Relaxed structures from a DFT study of Si on Al's site at the Al core of the 90° Shockley partial in AlAs (F-43m)

They can include metastable forms and reference structures, such as a clean host or a free molecule. Learned potentials proposed many of the starting structures, and made any amorphous part.

The defect in the dipole's cell (Al287As288Si, charge +3), relaxed in r2SCAN:
576
Lattice="19.6482 -19.728 0.0167 22.0094 19.728 -0.0284 0 0 16.0645" pbc="T T T"
Al 18.002 -12.73 0.009
As 10.991 -10.273 0.021
As 17.978 -10.268 0.009
Al 27.21 -9.454 0.002
Al 20.299 -9.446 0.008
As 20.341 -6.986 0.011
As 27.231 -7.003 0.008
Al 8.607 -6.151 0.004
Al 15.717 -6.151 0.008
Al 22.661 -6.161 0.007
Al 29.54 -6.213 0.026
As 15.844 -3.69 0.01
As 22.792 -3.699 0.006
As 29.606 -3.747 0.021
Al 18.209 -2.871 0.012
Al 25.115 -2.865 -0.003
As 18.542 -0.424 0.025
Al 20.878 0.422 -0.001
As 35.476 2.831 0.008
As 21.189 2.871 0.004
Al 23.524 3.71 -0.002
Al 16.694 3.759 0
As 30.652 6.113 0.038
As 16.752 6.197 0.01
As 23.634 6.168 0.002
Al 19.054 7.001 0.003
Al 25.965 6.981 0.005
Al 32.989 6.964 0.002
As 12.159 9.433 -0.009
As 25.999 9.446 -0.001
As 19.066 9.451 0.008
Al 14.464 10.225 0.03
Al 21.368 10.277 -0.004
Al 28.326 10.263 0.008
As 21.321 12.738 -0.01
As 28.297 12.735 -0.012
Al 16.724 13.484 -0.002
Al 23.626 13.555 -0.017
Al 30.636 3.63 0.099
As 14.432 12.668 0.076
Al 31.923 -3.019 0.232
Al 13.981 0.607 0.247
As 32.48 -0.61 0.745
Al 11.621 0.67 1.279
As 34.782 -0.618 1.747
As 12.231 -3.542 1.881
As 28.848 -0.475 1.944
Al 24.366 0.426 1.939
As 10.993 2.973 1.879
Al 6.484 3.764 1.947
As 16.98 -16.844 2.008
Al 19.286 -16.01 2.011
As 19.175 -13.556 2.013
As 26.073 -13.529 1.999
Al 14.476 -12.762 2.018
Al 21.479 -12.728 2.012
As 14.475 -10.278 2.014
As 21.452 -10.274 2.012
As 28.343 -10.281 2.006
Al 30.657 -9.517 2.012
Al 9.827 -9.416 2.029
Al 16.812 -9.449 2.019
Al 23.759 -9.449 2.012
As 30.645 -7.087 2.019
As 16.856 -6.978 2.026
As 23.792 -6.995 2.012
As 9.84 -6.915 2.012
Al 19.196 -6.162 2.02
Al 26.099 -6.184 2.011
Al 12.182 -6.054 1.963
As 5.005 -3.706 2.014
As 19.329 -3.699 2.027
As 26.197 -3.724 2.005
Al 35.152 -3.05 2.017
Al 7.331 -2.897 2.031
Al 21.672 -2.864 2.011
Al 28.503 -2.933 2.019
Al 14.69 -2.832 1.998
As 6.914 -0.436 1.986
As 22.01 -0.414 1.996
Al 4.537 0.429 1.99
Al 39.328 0.433 1.961
As 4.229 2.876 1.99
As 17.753 2.869 2.015
As 24.692 2.875 1.996
Al 34.197 3.584 2.019
Al 20.067 3.703 2.015
Al 27.06 3.677 2.004
Al 13.264 3.837 1.96
As 27.14 6.146 2.009
As 34.15 6.081 2.002
As 20.173 6.16 2.013
As 13.304 6.256 2.005
Al 8.722 7.013 1.966
Al 15.62 7.004 2.018
Al 22.486 6.992 2.01
Al 29.485 6.953 2.049
As 15.618 9.441 2.035
As 29.514 9.442 2.018
As 22.517 9.454 2.007
Al 17.916 10.258 2.017
Al 24.834 10.272 2.006
As 17.871 12.71 2.017
As 24.799 12.738 1.996
Al 20.16 13.547 2.001
Al 27.116 13.554 1.998
As 20.041 16.007 1.984
Al 22.325 16.846 1.977
As 22.011 19.304 1.971
Al 32.936 -6.305 2.126
As 15.185 -0.422 2.108
Al 17.495 0.417 2.063
As 31.766 2.781 2.154
As 32.892 -3.87 2.269
Al 31.079 0.412 2.478
As 11.503 -0.324 3.707
As 38.128 -0.423 3.913
Al 27.699 0.414 3.9
Al 35.742 0.418 3.882
Al 9.945 3.779 3.916
As 20.448 -16.852 4.017
Al 22.735 -16.009 4.017
As 15.679 -13.565 4.02
As 22.631 -13.562 4.019
Al 18.003 -12.738 4.019
Al 24.922 -12.732 4.015
As 10.99 -10.278 4.032
As 17.981 -10.277 4.021
As 24.889 -10.289 4.019
Al 20.301 -9.454 4.021
Al 27.191 -9.489 4.012
Al 13.313 -9.407 4.012
As 27.187 -7.054 4.019
As 20.345 -6.995 4.022
As 13.335 -6.909 3.992
Al 29.502 -6.337 4.026
Al 22.662 -6.168 4.019
Al 8.671 -6.066 4.024
Al 15.699 -6.129 4.031
As 29.492 -3.919 4.01
As 36.288 -3.772 4.048
As 15.796 -3.659 4.043
As 22.788 -3.708 4.016
As 8.688 -3.542 4.016
Al 3.79 -2.893 4.017
Al 18.186 -2.858 4.031
Al 25.105 -2.88 4.009
Al 11.133 -2.778 3.95
As 3.466 -0.431 4.007
As 25.395 -0.425 3.98
Al 1.127 0.426 3.994
Al 13.977 0.437 4.045
Al 20.906 0.421 4.032
Al 7.584 0.637 4.012
As 28.212 2.837 4.034
As 14.302 2.889 3.971
As 21.203 2.872 4.016
As 35.456 2.859 4.006
As 7.629 3.018 3.993
Al 16.627 3.697 4.014
Al 23.537 3.707 4.007
Al 37.795 3.702 3.982
As 9.869 6.212 3.973
As 16.721 6.152 4.026
As 23.646 6.17 4.013
Al 12.168 7.031 4.01
Al 19.031 6.975 4.019
Al 25.976 6.991 4.014
Al 32.989 6.955 4.016
As 19.056 9.43 4.021
As 12.151 9.459 4.021
As 26.018 9.464 4.011
Al 21.359 10.266 4.016
Al 28.348 10.296 4.019
As 21.317 12.727 4.009
As 28.349 12.787 4.003
Al 16.726 13.5 4.033
Al 23.621 13.548 4.003
As 23.5 16.011 3.988
Al 18.884 16.851 3.983
As 18.55 -0.413 4.089
As 30.647 6.107 4.081
Al 14.471 10.214 4.05
As 14.45 12.647 4.093
Al 30.621 3.624 4.15
Al 31.702 -3.044 4.271
As 31.185 -0.626 4.805
As 28.873 -0.621 5.781
Al 10.973 0.653 5.832
As 34.808 -0.482 5.921
Al 39.307 0.425 5.931
As 16.964 -16.851 6.019
Al 19.278 -16.02 6.023
As 19.167 -13.563 6.03
As 26.078 -13.523 6.03
Al 14.511 -12.723 6.027
Al 21.475 -12.737 6.029
As 14.491 -10.251 6.016
As 21.445 -10.283 6.031
As 28.345 -10.272 6.02
Al 23.752 -9.462 6.028
Al 30.654 -9.492 6.048
Al 9.827 -9.421 6.042
Al 16.825 -9.442 6.026
As 16.869 -6.978 6.023
As 23.777 -7.01 6.031
As 9.837 -6.92 6.037
Al 19.205 -6.162 6.028
Al 26.085 -6.214 6.029
Al 12.185 -6.083 6.019
As 26.157 -3.764 6.026
As 5.019 -3.701 6.019
As 19.339 -3.704 6.025
As 12.239 -3.579 6.013
Al 28.466 -3.041 6.008
Al 7.344 -2.883 6.01
Al 21.679 -2.868 6.025
Al 35.128 -2.945 6.036
As 22.023 -0.42 6.031
Al 4.548 0.435 6.015
Al 24.347 0.438 6.007
As 4.239 2.881 6.006
As 17.738 2.871 6.025
As 24.676 2.885 6.022
As 11.011 3.032 5.987
Al 20.064 3.697 6.019
Al 27.03 3.7 6.02
Al 34.275 3.696 6.048
Al 6.493 3.771 6.04
Al 13.339 3.796 6.008
As 13.305 6.224 6.014
As 20.173 6.158 6.026
As 27.131 6.164 6.029
As 34.197 6.16 6.022
Al 8.725 7.021 5.986
Al 15.619 6.996 6.038
Al 22.488 6.989 6.02
As 22.521 9.452 6.022
As 29.508 9.456 6.035
Al 17.92 10.247 6.03
Al 24.838 10.272 6.019
As 17.883 12.695 6.029
As 24.805 12.74 6.01
Al 20.165 13.554 6.015
Al 27.124 13.556 6.008
As 20.046 16.018 5.995
Al 22.332 16.855 5.995
As 22.023 19.315 5.967
As 30.644 -7.059 6.056
Al 32.946 -6.295 6.113
Al 14.658 -2.801 6.064
As 6.92 -0.415 6.07
Al 17.35 0.431 6.07
Al 29.473 6.975 6.065
As 15.618 9.435 6.057
As 32.91 -3.857 6.199
As 14.921 -0.338 6.17
As 31.945 2.834 6.173
Al 32.594 0.455 6.487
As 10.231 -0.462 7.833
Al 27.937 0.419 7.916
Al 35.962 0.399 7.881
As 20.446 -16.853 8.028
Al 22.732 -16.011 8.03
As 15.679 -13.555 8.038
As 22.638 -13.559 8.034
Al 18.003 -12.73 8.038
Al 24.927 -12.711 8.038
As 17.977 -10.268 8.039
As 24.906 -10.265 8.037
Al 27.21 -9.451 8.028
Al 13.324 -9.435 8.03
Al 20.299 -9.446 8.038
As 13.366 -6.956 8.008
As 20.34 -6.986 8.041
As 27.231 -7.001 8.037
Al 15.718 -6.152 8.031
Al 22.661 -6.161 8.038
As 36.281 -3.794 8.024
As 15.848 -3.69 8.025
As 22.792 -3.699 8.036
Al 3.829 -2.873 8.038
Al 10.876 -2.874 7.965
Al 18.214 -2.869 8.034
Al 25.115 -2.865 8.027
As 18.548 -0.422 8.026
As 25.552 -0.419 7.956
As 38.268 -0.434 7.964
Al 1.142 0.426 8.017
Al 20.883 0.425 8.016
As 35.476 2.832 8.038
As 7.652 2.92 8.019
As 21.192 2.874 8.031
As 28.242 2.858 8.006
As 14.425 3.029 8.037
Al 23.526 3.713 8.028
Al 37.798 3.711 8.012
Al 9.898 3.833 8.02
Al 16.715 3.774 8.045
As 16.764 6.211 8.048
As 23.636 6.171 8.034
As 9.867 6.252 7.997
Al 12.18 7.017 8.029
Al 19.065 7.011 8.039
Al 25.966 6.984 8.038
Al 32.988 6.964 8.034
As 12.162 9.444 8.029
As 19.075 9.461 8.042
As 26.001 9.451 8.033
Al 21.376 10.287 8.031
Al 28.327 10.268 8.044
As 21.332 12.748 8.024
As 28.302 12.742 8.026
Al 16.726 13.488 8.031
Al 23.639 13.568 8.019
As 23.528 16.033 8.004
Al 18.887 16.83 8.006
As 10.99 -10.272 8.053
Al 29.54 -6.213 8.058
Al 8.612 -6.149 8.052
As 8.529 -3.673 8.055
As 29.605 -3.748 8.053
As 3.529 -0.411 8.063
Al 7.987 0.492 8.1
Al 30.635 3.63 8.131
As 30.651 6.113 8.07
Al 14.469 10.232 8.067
As 14.434 12.673 8.11
Al 31.922 -3.019 8.264
Al 14.001 0.636 8.303
As 32.478 -0.61 8.776
Al 11.694 0.636 9.462
As 34.78 -0.617 9.777
As 12.279 -3.601 9.914
As 16.982 -16.841 10.036
Al 19.289 -16.007 10.037
As 19.174 -13.554 10.042
As 26.077 -13.539 10.041
Al 14.477 -12.762 10.049
Al 21.479 -12.726 10.039
As 14.476 -10.279 10.045
As 21.452 -10.272 10.042
As 28.338 -10.263 10.036
Al 16.812 -9.448 10.048
Al 23.758 -9.448 10.043
As 23.79 -6.994 10.044
Al 19.195 -6.159 10.049
Al 26.098 -6.182 10.041
Al 12.2 -6.092 9.996
As 26.195 -3.722 10.036
Al 35.151 -3.048 10.049
Al 21.671 -2.862 10.04
Al 14.722 -2.83 10.025
As 28.846 -0.474 9.977
As 22.008 -0.411 10.02
Al 24.365 0.427 9.969
Al 39.329 0.436 9.981
As 4.218 2.882 10.028
As 24.692 2.876 10.027
As 10.991 2.951 9.977
Al 34.197 3.584 10.05
Al 6.472 3.749 10.002
Al 20.081 3.709 10.048
Al 27.06 3.678 10.036
Al 13.262 3.826 10.019
As 27.141 6.148 10.042
As 34.15 6.08 10.033
As 20.184 6.167 10.047
As 13.307 6.25 10.049
Al 8.712 7.037 10
Al 22.494 7.002 10.044
As 22.528 9.465 10.041
Al 24.845 10.289 10.039
As 17.874 12.712 10.049
As 24.819 12.761 10.031
Al 20.163 13.55 10.033
Al 27.14 13.589 10.035
As 20.045 16.01 10.015
Al 22.329 16.85 10.007
As 22.013 19.308 9.98
Al 30.656 -9.512 10.05
Al 9.829 -9.418 10.065
As 30.644 -7.083 10.053
As 16.855 -6.976 10.053
As 9.847 -6.918 10.053
As 5.051 -3.658 10.057
As 19.327 -3.696 10.054
Al 28.501 -2.933 10.051
Al 7.382 -2.817 10.113
As 15.256 -0.427 10.117
Al 17.542 0.415 10.078
Al 4.635 0.454 10.094
As 17.774 2.871 10.051
Al 15.622 7.004 10.056
Al 29.486 6.954 10.082
As 15.62 9.442 10.07
As 29.515 9.443 10.052
Al 17.918 10.26 10.051
Al 32.936 -6.303 10.16
As 31.766 2.781 10.186
As 32.891 -3.868 10.302
As 7.065 -0.317 10.252
Al 31.077 0.411 10.51
As 11.778 -0.402 11.73
As 38.124 -0.423 11.933
Al 27.695 0.414 11.932
Al 35.739 0.418 11.91
As 20.436 -16.846 12.047
Al 22.719 -15.997 12.05
As 22.624 -13.552 12.05
Al 18.002 -12.735 12.05
Al 24.917 -12.73 12.048
Al 27.185 -9.48 12.046
Al 13.318 -9.414 12.049
As 13.343 -6.921 12.035
As 29.491 -3.917 12.043
As 22.784 -3.705 12.048
Al 3.787 -2.88 12.048
Al 25.103 -2.88 12.042
Al 11.207 -2.789 11.969
As 3.425 -0.427 12.015
As 25.39 -0.423 12.014
Al 1.102 0.431 12.008
As 14.331 2.867 12.003
As 35.456 2.859 12.036
As 7.586 2.976 12.048
Al 16.638 3.696 12.048
Al 23.542 3.71 12.04
Al 37.795 3.704 12.012
Al 9.889 3.823 11.982
As 9.853 6.248 12
As 23.651 6.174 12.046
Al 25.98 6.997 12.047
Al 32.99 6.952 12.049
As 26.024 9.472 12.044
Al 21.36 10.268 12.048
As 21.319 12.729 12.04
As 28.362 12.802 12.038
Al 23.623 13.553 12.034
As 23.5 16.014 12.019
Al 18.881 16.851 12.012
As 15.678 -13.563 12.052
As 10.993 -10.283 12.065
As 17.979 -10.274 12.052
As 24.886 -10.287 12.05
Al 20.3 -9.451 12.051
As 20.342 -6.991 12.053
As 27.185 -7.047 12.052
Al 29.501 -6.334 12.06
Al 22.66 -6.164 12.051
Al 15.703 -6.131 12.063
Al 8.686 -6.046 12.065
As 36.286 -3.772 12.078
As 15.807 -3.661 12.078
As 8.734 -3.514 12.068
Al 18.193 -2.856 12.064
As 18.57 -0.412 12.122
Al 14.089 0.404 12.093
Al 20.918 0.422 12.065
As 28.211 2.837 12.066
As 21.212 2.874 12.051
As 16.727 6.15 12.059
As 30.648 6.105 12.113
Al 12.163 7.027 12.05
Al 19.034 6.976 12.053
As 19.058 9.431 12.053
As 12.151 9.457 12.056
Al 14.469 10.213 12.084
Al 28.353 10.307 12.052
As 14.45 12.646 12.126
Al 16.725 13.499 12.065
Al 30.621 3.623 12.182
Al 31.701 -3.042 12.304
Si 8.053 0.649 12.287
As 31.184 -0.624 12.838
Al 10.365 0.618 13.392
As 28.872 -0.62 13.813
As 5.017 -3.69 14.046
Al 28.465 -3.039 14.041
Al 7.333 -2.828 14.025
As 34.812 -0.481 13.953
As 6.757 -0.369 14.009
Al 24.344 0.438 14.044
Al 39.289 0.423 13.956
Al 4.447 0.452 14.031
As 4.202 2.897 14.043
As 10.96 2.935 13.962
Al 13.273 3.724 14.013
As 13.287 6.171 14.04
Al 8.712 7.032 14.017
As 24.807 12.742 14.04
Al 20.158 13.548 14.045
Al 27.125 13.565 14.039
As 20.036 16.012 14.024
Al 22.319 16.851 14.021
As 21.994 19.311 13.98
As 16.956 -16.851 14.051
Al 19.269 -16.016 14.056
As 19.162 -13.56 14.062
As 26.069 -13.526 14.059
Al 14.512 -12.722 14.063
Al 21.469 -12.733 14.062
As 21.442 -10.279 14.063
As 28.339 -10.262 14.053
As 14.491 -10.25 14.057
Al 23.749 -9.458 14.059
Al 30.651 -9.492 14.08
Al 9.83 -9.423 14.072
Al 16.826 -9.44 14.061
As 30.643 -7.058 14.088
As 16.868 -6.976 14.061
As 23.775 -7.007 14.062
As 9.845 -6.925 14.068
Al 32.945 -6.295 14.145
Al 19.204 -6.16 14.063
Al 26.084 -6.213 14.064
Al 12.191 -6.079 14.058
As 26.156 -3.763 14.059
As 19.337 -3.701 14.064
As 12.253 -3.582 14.061
Al 21.677 -2.867 14.061
Al 35.128 -2.945 14.068
Al 14.671 -2.805 14.103
As 22.019 -0.418 14.073
Al 17.381 0.421 14.115
As 17.748 2.865 14.059
As 24.676 2.885 14.057
Al 20.069 3.696 14.054
Al 27.031 3.7 14.053
Al 34.277 3.695 14.081
Al 6.464 3.764 14.076
As 20.175 6.157 14.059
As 27.132 6.164 14.061
As 34.198 6.159 14.056
Al 15.597 6.972 14.066
Al 22.49 6.989 14.053
Al 29.474 6.974 14.097
As 15.608 9.416 14.088
As 22.522 9.452 14.053
As 29.511 9.456 14.065
Al 17.911 10.236 14.061
Al 24.84 10.274 14.051
As 17.876 12.686 14.06
As 32.91 -3.857 14.23
As 14.986 -0.357 14.227
As 31.946 2.833 14.205
Al 32.597 0.455 14.519
As 10.18 -0.411 15.669
Al 27.938 0.419 15.949
Al 35.963 0.398 15.916
Al 10.837 -2.805 15.96
As 25.553 -0.419 15.99
As 38.271 -0.435 16.001
Al 1.081 0.42 16.043
Al 7.921 0.45 16.009
As 7.631 2.897 16.038
As 28.243 2.858 16.039
As 14.402 3.004 16.049
Al 37.797 3.71 16.047
Al 9.874 3.812 15.965
As 9.857 6.236 16.013
Al 12.17 7.002 16.043
As 23.505 16.018 16.031
Al 18.884 16.828 16.038
As 20.431 -16.853 16.064
Al 22.715 -16.005 16.07
As 15.68 -13.557 16.074
As 22.631 -13.554 16.069
Al 24.921 -12.705 16.063
As 24.903 -10.26 16.067
Al 13.322 -9.427 16.069
As 13.361 -6.944 16.054
As 36.279 -3.797 16.056
As 8.516 -3.678 16.054
Al 3.799 -2.888 16.059
As 3.428 -0.433 16.06
